Sn₃Cd₂HgTe₆ [P3m1] was studied in DFT-HSE06, where its D_calc equals 5.309 g/cm^3, its mean NN distance equals 2.905 Å, its length of lattice vector a equals 4.570 Å, its length of lattice vector c equals 26.75 Å and its average distance from the Sn site to its 4 nearest neighbors equals 3.160 Å.
CuAl₂AsSe₂ [I4̄m2] was studied in DFT-HSE06 (remark: without LO-TO splitting), where its highest phonon wavenumber at q = 0 (without LO–TO splitting) equals 410 cm⁻¹.
Within DFT-HSE06, MgNi₂In [P4/mmm] (remark: without LO-TO splitting) is found to have a highest phonon wavenumber at q = 0 (without LO–TO splitting) of 283 cm⁻¹.
SnGeSiO₆ [P312] (-1.5% biaxial strain in the (0001) plane) was studied in DFT-r2SCAN, where its cell volume per atom equals 9.4 Å3/atom.
B₃N₂P [C222] was studied in DFT-PBEsol (remark: doubtful), where its ε∞ (isotropic average) equals 6.849, its isotropic average of the lattice thermal conductivity tensor at 300 K equals 98.06 W/(m K), its κl,avg (300 K, no isotope scattering) equals 104.3 W/(m K) and its zero-frequency electronic refractive index (directional average) equals 2.617.
Within DFT-HSE06, MgLaY [Cmcm] (remark: doubtful: it includes the strain energy of another functional's geometry) is found to have an E_f of -0.09 eV/atom.
TiSiC₂ [P3m1] was studied in DFT-r2SCAN, where its wavenumber of the lowest-lying optical phonon at the Brillouin zone centre (negative if imaginary) equals 207.9 cm⁻¹, its isotropic average of the lattice thermal conductivity tensor at 300 K equals 101.0 W/(m K), its lattice thermal conductivity κ⊥ (normal to c) at 300 K equals 118.2 W/(m K), its phonon thermal conductivity along the c-axis at 300 K equals 66.78 W/(m K) and its κl,avg (300 K, no isotope scattering) equals 109.2 W/(m K).
Within LDA+U, MnScAlS₂Se₂ [P1] (remark: doubtful) is found to have a reciprocal of the direction-averaged inverse hole effective mass of 1.785 mₑ.
Within B3LYP, AlIn₃P₄ [Cm] (remark: doubtful: it includes the strain energy of another functional's geometry) is found to have an InP–AlP mixing energy (P63mc endmembers as reference) of 20.03 meV/atom.
Sr₂MnO₃ [Immm] was studied in rigid-ion Morse (force field) (remark: doubtful: it relaxed to a cell whose proportions differ from the given one's by over 8%), where its incompressibility equals 76 GPa.
Within rVV10, Se₂S [C2] (+1% biaxial strain in the (010) plane) (remark: doubtful: it relaxed to a cell whose proportions differ from the given one's by over 8%) is found to have a wavenumber of the lowest-lying optical phonon at the Brillouin zone centre (negative if imaginary) of 117.2 cm⁻¹.
Zr₆Cr₃Ir₂Pt [Cmmm] was studied in SevenNet-0 (machine-learned potential), where its wavenumber of the lowest-lying optical phonon at the Brillouin zone centre (negative if imaginary) equals 43.17 cm⁻¹.
Within DFT-PBEsol, RuPdNi₂Ge₂ [P4mm] is found to have a N(E) within ~0.2 eV of EF of 0.749 states/eV per atom, a Voigt–Reuss–Hill shear modulus of 42.99 GPa, a modulus of elasticity (Hill average) of 120.7 GPa, a C11 of 224.3 GPa, a C12 of 212.2 GPa and a C13 of 174.1 GPa.
Within DFT-PBEsol, AlGa4PAs4 [R3m] (at 2 GPa) is found to have a cell volume per atom of 21.6 Å3/atom.
Within DFT-HSE06, ZrRh2Li [P4/mmm] (+3.6% shear strain between [110] and [001]) is found to have a theoretical energy band gap of 0.00 eV.
Within DFT-PBEsol, TiCo2Ge [I4/mmm] is found to have a total magnetic moment per atom of 0.49 Bohr magnetons per atom. When TiCo2Ge (Fm-3m) is measured, the saturation moment per atom is 0.5 μB (low temperature compared to Tc, SQUID magnetometry).
Within DFT-r2SCAN, Zn₅Se₄Te [C2/m] is found to have a cell volume per atom of 20.1 Å3/atom.
Ga3AlNSb2As [Pm] was studied in DFT-HSE06, where its theoretical energy band gap equals 0.00 eV.
Within GAM, Hg₃ZnTe₄ [I4̄2m] is found to have an E_f of -0.12 eV/atom.
Within HSE06+D3, HfPtSSe₃ [P3m1] (+4.5% biaxial strain in the (0001) plane) is found to have a theoretical direct gap Eg,dir of 1.398 eV, a strain-induced change in total energy of 46.12 meV/atom and a mean in-plane stress σ∥ (positive = tensile) of 6.893 GPa.
Within DFT (LDA), cubic CdO₂ [Pa3̄] (-3.6% biaxial strain in the (110) plane) is found to have a cell volume per atom of 11.7 Å3/atom.
SnB₂ZrS₃O₃ [P1] was studied in DFT-r2SCAN, where its conduction-band effective mass equals 1.83 mₑ.
rutile HfO₂ (+1% biaxial strain in the (001) plane) was studied in PET-OMat-S (machine-learned potential), where its isotropic average of the lattice thermal conductivity tensor at 300 K equals 19.61 W/(m K), its lattice thermal conductivity κ⊥ (normal to c) at 300 K equals 16.21 W/(m K), its phonon thermal conductivity along the c-axis at 300 K equals 26.40 W/(m K) and its κl,avg (300 K, no isotope scattering) equals 19.71 W/(m K). In the lab, unstrained HfO2 (monoclinic, P21/c) shows a thermal conductivity of 1.67 W/(m K) (311 K) and a thermal conductivity of 1.14 W/(m K).
Within rVV10, WV₂S₂Se₄ [Cm] is found to have a wavenumber of the lowest-lying optical phonon at the Brillouin zone centre (negative if imaginary) of 80.74 cm⁻¹.
Within SevenNet-0 (machine-learned potential), Mo₃Rh [Pm3̄n] is found to have a wavenumber of the lowest-lying optical phonon at the Brillouin zone centre (negative if imaginary) of 93.29 cm⁻¹.
Within HSEsol, VCo₃Ga₂ [P4/mmm] is found to have an incompressibility of 240 GPa.
Within BEEF-vdW, Ge₃Se₂Te [P2₁/m] (remark: doubtful: it includes the strain energy of another functional's geometry) is found to have an E_f of -0.15 eV/atom.
Within DFT-PBEsol, BaAg2SiS3Se [Cm] is found to have a cell volume per atom of 22.9 Å3/atom.
SrCaO2 [P4/nmm] (2 + 2 superlattice) was studied in rigid-ion Morse (force field), where its cell volume per atom equals 15.3 Å3/atom.
CrB-type YGe [Cmcm] (-1.2% uniaxial strain along [100]) was studied in DFT-r2SCAN, where its N(E) within ~0.2 eV of EF equals 0.472 states/eV per atom, its average Fermi velocity equals 4.837 10⁵ m/s, its strain-induced change in total energy equals 1.205 meV/atom and its stress along the uniaxial loading direction (positive for tension) equals -1.473 GPa.
Within DFT-PBEsol, Ti₂MoCN₂ [I4/mmm] (remark: without LO-TO splitting) is found to have a highest phonon wavenumber at q = 0 (without LO–TO splitting) of 634 cm⁻¹.
LiSr₂LaSe₄ [P2/m] was studied in DFT-r2SCAN, where its E_f equals -2.15 eV/atom.